| compound | space group | case | functional | remark | result |
|---|---|---|---|---|---|
| single Ag adatom on free-standing monolayer h-BN with a six-atom ring vacancy | - | - | rev-vdW-DF2 on r2SCAN+rVV10 geometries | the same calculation in r2SCAN+rVV10 missed its lab check | adsorption energy at the most stable site, relative to the isolated atom (positive = bound) 3.07 eV; energy of the lowest-energy site referenced to the adatom on the pristine sheet -2.89 eV |
| atomic O adsorbed on Ru(0001) | - | - | optB88-vdW//rev-vdW-DF2 | the same calculation in rev-vdW-DF2 missed its lab check | formation energy w.r.t. H2O(g) + H2(g) -0.68 eV |
| a-SiO2 (1.4 free OH nm⁻²) | - | etch step (*O)3Si(OH) + HF(g) → (*O)2SiF(OH) + *OH (HF breaking the Si-O back bond, with a neighbouring group of the surface as the proton's relay), at the Si that starts bonded to O at 1.62, O at 1.63, O at 1.65 and O at 1.66 Å, whose 1.63 Å bond breaks, 1.45 nm² cell | transition-state theory on RPBE//r2SCAN+rVV10 | r2SCAN+rVV10 missed its lab check on barriers; one patch of a glass that a learned potential made; one site of one small amorphous model; other bonds change too; the surface is metastable, as it has a lower form | log₁₀ of the barrier-crossing rate (s⁻¹ per free site) from the gas phase at 25 °C and 1 Torr -24.5; log₁₀ of the barrier-crossing rate (s⁻¹ per free site) from the gas phase at 250 °C and 1 Torr -13.0; log₁₀ of the barrier-crossing rate (s⁻¹ per free site) from the gas phase at 600 °C and 1 Torr -7.0 |
| InGaZnO4 | P2/m | Al on Ga's site next to a vacancy of O, with its cations ordered, on the O site with 2 Ga + 2 Zn neighbours at a mean 1.99 Å, net spin 1 μB at charge +1 and 0 μB at charge 0, in a metastable form at charge +1 | r2SCAN + one-dimensional multiphonon theory with HSE06 coupling | one charge is never the lowest (negative U); the pair isn't bound at some charges; near or past the s-wave limit, so it only shows fast capture; such values missed their lab check badly, and real capture can be far faster | direct multiphonon electron capture cross-section at room temperature, charge state +1 5.1e-13 cm² |
| amorphous Si3N4 with surface densities of 4.3 NH2 and 4.3 NH per nm² | - | reaction N-H* + hexyne → N-(hexyne·H)* (hexyne = 3-hexyne), 1.16 nm² cell, gas at 10 Pa | transition-state theory on optB88-vdW//r2SCAN+rVV10 | r2SCAN+rVV10 missed its lab check on sticking probabilities; its edge-sharing tetrahedra may be unusually reactive; one patch of a glass that a learned potential made; the slab has a lower form | Arrhenius parameter Ea for the rate constant from the adsorbed state at 250 °C 1.86 eV; log10(k/s⁻¹) from the adsorbed state at 250 °C -6.8; log10(k_rev/s⁻¹) at 250 °C -10.7; log10 of the reactive uptake coefficient at 250 °C -16.1 |
| the aqueous equilibrium [Zr(O2)(OH)2(H2O)2] ⇌ [Zr(O2)(OH)3(H2O)]⁻ + H⁺ | - | ligand, in any protonation state: peroxide | ωB97M-V/SMD//B3LYP-D4 with 12 explicit outer waters plus a DLPNO-CCSD(T) correction found without them | the same calculation in ωB97M-V/SMD missed its lab check; the method's mean absolute error on like measurements is 1.9 log units | pKa value at 25 °C 5.4 |
| reaction Rh(cod)(Cp)* → Rh(cyclo[CH2CH2CHCHCH2CHCHCH])(Cp)* + H* on Rh(111) precovered with 5.7 NH per nm² | - | 1.57 nm² cell, cod: 1,5-cyclooctadiene | RPBE//rev-vdW-DF2 | - | transition-state energy referenced to the vapour-phase reactant 2.19 eV |
| pseudomorphic molybdenum on niobium (100) | - | - | r2SCAN+rVV10 | this method missed its lab check on wetting | energy per atom to add ML 1, referenced to strain-free bulk metal (negative if wetting) 0.42 eV; differential formation energy per atom of monolayer 2 (reference: unstrained bulk metal) 0.13 eV; differential formation energy per atom of monolayer 3 (reference: unstrained bulk metal) 0.18 eV; change in surface free energy from the first ML at 0 K, with the metal chemical potential set to the bulk metal 0.63 J/m^2; mean adatom binding energy in the first ML, gas-phase atom reference (positive = bound) 5.56 eV; energy per film atom to move the first monolayer from on top of the substrate to just below its top layer -0.58 eV |
| gas-phase reaction Pd(guan)2 → Pd(guan) + guan | - | guan: N,N'-diisopropyl-2-dimethylamidoguanidinato | a collision-limit estimate on ωB97M-V//PBE0-D3(BJ) | not checked against measurements | log10 of the upper limit to the high-pressure-limit rate constant (s⁻¹) at 200 °C -13.7; log10 of the upper limit to the high-pressure-limit rate constant (s⁻¹) at 300 °C -7.4; log10 of the upper limit to the high-pressure-limit rate constant (s⁻¹) at 400 °C -3.0 |
| Hf(NEtMe)4 adsorbed on bare β-Mo2N(001) | - | coverage 0.69 per nm², intact | r2SCAN+rVV10 | the surface is metastable, as it has a lower form | net atoms-in-molecules (Bader) charge on the adsorbate -0.39 e; adsorbate-induced work function change -1.11 eV |
| gas-phase dissociative ionization e⁻ + CuCp2 → CuCp + Cp⁺ + 2 e⁻ | - | - | ωB97M-V//ωB97X-D3(BJ) | not checked against measurements | thermochemical onset at 0 K 10.20 eV |
| single Al atom adsorbed on Cu(100) | - | unreacted with the surface | DFT (PBEsol) | the same calculation in r2SCAN+rVV10 missed its lab check | adsorption energy relative to the isolated gas-phase atom (positive = exothermic) 3.85 eV |
| bare α-Al2O3(0001) | - | C atom (bonded to 2 H, C and Zn, and to Al of the surface; C-C 1.54 Å, C-Zn 2.18 Å, C-surface Al 2.13 Å) of intact adsorbed ZnEt2, coverage 0.73 per nm² | PBEsol ΔSCF on r2SCAN+rVV10 geometries | its lab check passed, but had no case like this; at best metastable, as a reacted form is lower | C 1s core ionization energy (relative to the vacuum level of the surface with no adsorbate, calibrated using one experimental peak) 289.80 eV |
| hydrogenated amorphous silicon carbide (SiC:H) with 42% H (modelled as Si40C44H60) | - | one N2 molecule, at one cell's lowest site, centred 2.27 Å from the nearest atom of the undisturbed glass, closest contact N to H 2.29 Å | r2SCAN on r2SCAN+rVV10 geometries | not checked against measurements; the glass is a bond-switching model | incorporation energy E_inc (free-gas reference, negative means bound) 0.34 eV |
| diamond cubic Si | Fd-3m | Mn on Si's site | HSE06 hybrid DFT | this method missed its lab check on levels | zero-phonon line for hole capture in charge state -1 0.69 eV; relaxation energy for hole capture in charge state -1 0.13 eV; average vibrational quantum for hole capture by a center of charge -1 39 meV; lower bound on the HR factor for hole capture at charge -1 3.2; classical activation barrier to radiationless hole capture at a centre of charge -1 0.63 eV; vertical emission energy for radiative hole capture by the -1 state 0.56 eV |
| solid Co3(CO)9Se | - | molecular crystal, space group P-1, 2 formula units per primitive cell | rev-vdW-DF2 | - | calculated density 2.393 g/cm^3 |
| gas-phase reaction BH2N(CH3)2 → BH2NCH3 + CH3 | - | - | r2SCAN-D4//PBE0-D3(BJ) | not checked against measurements | ΔH_298K of reaction 327.3 kJ mol⁻¹ |
| a 6-atom Ir cluster on Ta(110) | - | lowest form found, unreacted with the surface | DFT (PBEsol) | the same calculation in r2SCAN+rVV10 missed its lab check | cluster binding energy per atom vs. separated adatoms on the surface (positive = bound) -0.05 eV; energy required to detach a single atom from the cluster onto the bare surface as an isolated adatom 0.00 eV; E_form per atom (vs. bulk metal) -0.53 eV; binding energy per atom relative to free atoms (positive = bound) 8.90 eV; binding energy relative to separate adsorbed clusters of 4 and 2 atoms (positive if bound) 0.25 eV; binding energy relative to separate adsorbed clusters of 3 and 3 atoms (positive if bound) 0.28 eV |
| L12 TiPt3 | Pm-3m | r2SCAN structure | LAK + Boltzmann transport with a constant mean free path | not checked against measurements | transverse ordinary magnetoresistance Δρ/ρ0 (three-axis mean, B × mean free path = 100 T·nm) 2.6 %; transverse ordinary magnetoresistance Δρ/ρ0 (three-axis mean, B × mean free path = 1000 T·nm) 74 %; longitudinal orbital MR (three-axis average, field × mean free path = 100 T nm) 0.37 %; longitudinal orbital MR (three-axis average, field × mean free path = 1000 T nm) 5.9 % |
| amorphous In-Ga-O with In:Ga = 3:1 | - | In atom (bonded to 5 O and 1 H; to 6 O without the defect; 1.98 Å from the defect) at an O vacancy holding two H (charge 0; as two H on metals; the missing O was bonded to 1 In and 2 Ga; nearest metals Ga at 1.8 Å, In at 2.2 Å, Ga at 2.5 Å, Ga at 2.9 Å and Ga at 3.5 Å) | HSE06 on r2SCAN geometries | such values missed their lab check, which had only other elements; a learned potential made the glass | QCC C_Q for In-115 118 MHz |
| PSG with a 1:8 P:Si atomic ratio (modeled as Si32P4O74) | - | reaction P-O + H2O → P-OH + H-O of one molecule with one P-O bond, at one 1.58 Å bond picked for a low transition state and for a low product, with the attacked P bonded to 4 O, and the leaving O to 1 P and 1 Si at an angle of 147° to the bond | r2SCAN+rVV10 | this method missed its lab check on reaction energies; the glass is a bond-switching model; other bonds change too | ΔEr with respect to the isolated gas molecule and the empty glass host (exothermic if < 0) -0.83 eV |
| zirconium–mercury neutral-atom pair in isolation | - | lowest electronic state found, head-on collision, by centre-of-mass energy | scalar-relativistic PBE0 | not checked against measurements | r_min at 1 eV 2.287 Å; r_min at 3 eV 2.094 Å; r_min at 10 eV 1.815 Å; r_min at 30 eV 1.530 Å; r_min at 100 eV 1.226 Å; r_min at 300 eV 0.976 Å |
| the gas-phase ion-pair formation e⁻ + ZrF4(NMe3) → ZrF4⁻ + NMe3⁺ + e⁻ | - | - | r2SCAN-D4//ωB97X-D3(BJ) | not checked against measurements | thermochemical onset at 0 K 8.01 eV |
| the aqueous cleavage of the Si-O bond of Si(OH)3-OSiH3 (a cluster model of SiO2) by F⁻ | - | 6 further explicit waters, etchant at 1 mol/L, associative path | ωB97M-V/C-PCM//B3LYP-D4 | this method missed its lab check; the change with temperature is unreliable | lg(k/s⁻¹) per bond from Eyring theory at 80 °C and c(etchant) = 1 mol/L 3.0 |
| anti-aligned van der Waals bilayer of PtSe2 with an AbC bottom layer and a CbA top layer | - | at -4% biaxial strain, sites lettered from the bottom, anions in capitals | optB86b-vdW | not checked against measurements; sensitive to the choice of valence shells | relative stacking energy (AbC AcB set to zero) 92.83 meV per unit cell; interlayer distance between facing atomic planes 3.759 Å |
| the gas-phase dissociative electron attachment e⁻ + iPr-amd → (CH3)2CHNCNCH(CH3)2 + CH3⁻ | - | parent molecule: the neutral radical of the N,N'-diisopropylacetamidinato ligand | ωB97M-V//ωB97X-D3(BJ) | not checked against measurements | thermochemical onset at 0 K 1.04 eV |
| BF3/MgO(100), clean surface | - | coverage 0.71 per nm², intact | ωB97M-V//r2SCAN+rVV10 | not checked against measurements | E_ads (negative for stable adsorption) -2.25 eV |
| dissociation of adsorbed CH3N(CH3)CCH2 into adsorbed CH3N(CH3)CCH and H on the Al/Ni-terminated NiAl(110) surface | - | - | harmonic transition-state theory on r2SCAN+rVV10//rev-vdW-DF2 | the same calculation in rev-vdW-DF2 missed its lab check on barriers | log10 of the forward rate constant in s⁻¹ at 200 °C 7.2; log10 of the forward rate constant in s⁻¹ at 300 °C 8.5; log10 of the forward rate constant in s⁻¹ at 400 °C 9.4; common logarithm of the rate constant of the back reaction in s⁻¹ per site, at 300 °C and unit coverages 6.2 |
| single Al adatom at a B-type step on Al(111) with In in every other edge site | - | - | transition-state theory on PBEsol with r2SCAN+rVV10's prefactor | the same calculation in r2SCAN+rVV10 missed its lab check on barriers; the adatom is metastable, as it's lower once it enters or rearranges the surface; the added element's arrangement is assumed; the prefactor is assumed, and may be tenfold off; only a scale, as the barrier is under 3 kT | exchange rate per path for step descent at 250 °C 2.7e+11 s⁻¹; exchange rate per path for step descent at 400 °C 4.6e+11 s⁻¹ |
| acid hydrolysis of the Si–Si bond in the silicon cluster model SiH2(SiH3)-SiH3 by H3O⁺ in aqueous solution | - | 3 further explicit waters, etchant at 1 mol/L, direct path with no adduct | ωB97M-V/SMD//B3LYP-D4 | this method missed its lab check; the change with temperature is unreliable; probably too high, as the hydronium must stay beside the bond | largest free energy barrier at 80 °C measured from the reactants or any preceding minimum 188.8 kJ mol⁻¹; lg(k/s⁻¹) per bond from Eyring theory at 80 °C and c(etchant) = 1 mol/L -15.1; largest free energy barrier at 160 °C measured from the reactants or any preceding minimum 203.9 kJ mol⁻¹; lg(k/s⁻¹) per bond from Eyring theory at 160 °C and c(etchant) = 1 mol/L -11.6 |
| clean NiSi(010) surface (indexed in Pnma with b as the shortest axis) | - | C atom (bonded to H, 2 C and Pt) of intact adsorbed Pt(MeCp)Me3, coverage 0.89 per nm² | PBEsol ΔSCF on r2SCAN+rVV10 geometries | not checked against measurements; the thin slab distorts; the surface is metastable, as it has a lower form; partly dissociated, with a bond stretched by over 18%; at best metastable, as a reacted form is lower | core-level C 1s binding-energy shift (relative to C bonded to H, 2 C and Pt in gaseous Pt(MeCp)Me3, 1.41, 1.43 and 2.33 Å from its heavy neighbours, after adding the adsorbate-free surface's work function) -1.27 eV |
| electron-induced loss of a singly charged oxygen cation from gas-phase VO2Br leaving neutral VOBr and 2 free electrons | - | - | B2GP-PLYP-D3(BJ)//ωB97X-D3(BJ) | not checked against measurements | thermochemical onset at 0 K 19.79 eV |